{"compound": "GeSi3O8", "space_group": "C2, #5", "system": "(001) in-plane biaxial strain of +1%, no out-of-plane cell relaxation", "method": "rigid-ion Morse (force field)", "energy difference ΔE with respect to the unstrained lattice [meV/atom]": 0.417, "direction-averaged in-plane stress σip (positive for tension) [GPa]": 0.445}
{"compound": "Li2HgBi", "space_group": "F-43m, #216", "method": "GGA-PBE", "density of states N(E) averaged over approximately EF ± 0.2 eV [states/eV per atom]": 0.605, "mean Fermi speed [10⁵ m/s]": 5.100}
{"compound": "HfZrTiGeO8", "space_group": "I-4, #82", "system": "-1.5% [001] uniaxial strain", "method": "GGA-PBEsol", "mean transverse normal strain [%]": 0.337}
{"compound": "WAs", "space_group": "I4_1md, #109", "method": "GGA-PBEsol", "formation energy per atom [eV atom⁻¹]": 0.11}
{"compound": "Ga6AlSb2As5", "space_group": "Cm, #8", "method": "PET-OMAD-S (machine-learned potential)", "B0 [GPa]": 58}
{"compound": "pyrite-type RuS2", "system": "initial structure: P1", "method": "GGA-PBE", "remark": "doubtful: it includes the strain energy of another functional's geometry", "relative energy (pyrite phase = 0) [meV/atom]": -0.040}
{"compound": "InLiO", "space_group": "P4/mmm, #123", "method": "GGA-PBEsol", "formation energy per atom [eV atom⁻¹]": -1.18}
{"compound": "Al3AsSb2", "space_group": "I-4m2", "method": "PBE+D3", "lowest zone-center optical phonon frequency (negative if imaginary) [1/cm]": 63.55}
{"compound": "Na2SrSnO4", "space_group": "P-6m2, #187", "method": "GGA-PBE", "effective mass of electrons [m₀]": 0.44}
{"compound": "bcc Ni", "method": "GGA-PBEsol", "remark": "doubtful: the cell is unstable against strain in DFT", "elastic constant C11 [GPa]": 167.1, "elastic constant C12 [GPa]": 249.5, "elastic constant C44 [GPa]": 175.6}
{"compound": "W2CoAl5", "space_group": "P4/mmm, #123", "system": "+1% [100] uniaxial strain", "method": "PW91", "density of states N(E) averaged over approximately EF ± 0.2 eV [states/eV per atom]": 0.413, "electron spin polarization in an energy window around EF [%]": -53.78, "highest spin magnetic moment among all atomic sites [Bohr magnetons]": 1.243, "energy difference ΔE with respect to the unstrained lattice [meV/atom]": 0.679, "uniaxial stress σ (positive in tension) [GPa]": 1.501}
{"compound": "LiBS2", "space_group": "P3m1, #156", "system": "-1% [0001] uniaxial strain", "method": "LDA", "remark": "without LO-TO splitting", "highest phonon wavenumber at q = 0 (without LO–TO splitting) [1/cm]": 937}
{"compound": "W2Pt", "space_group": "Fm-3m, #225", "method": "SevenNet-l3i5 (machine-learned potential)", "elastic constant C11 [GPa]": 172.6, "elastic constant C12 [GPa]": 293.1, "elastic constant C44 [GPa]": -112.0}
{"compound": "AgCd2CCl", "space_group": "P4/mmm, #123", "system": "shear strain of +0.75% between the [100] and [001] directions", "method": "r²SCAN", "calculated bandgap energy [eV]": 1.03}
{"compound": "MnSnNBi", "space_group": "P3m1, #156", "method": "GGA-PBEsol", "remark": "not the ground state", "cell volume per atom [Å^3/atom]": 21.2}
{"compound": "Sn2SSe3", "system": "two-dimensional structure", "method": "r²SCAN", "remark": "doubtful", "CBM depth below vacuum [eV]": 5.17}